{"formula": "Ir2VYSb2", "sg": "Pmn21, orthorhombic", "xc": "hybrid DFT (HSE06)", "calculated E_g (direct) [eV]": 1.588}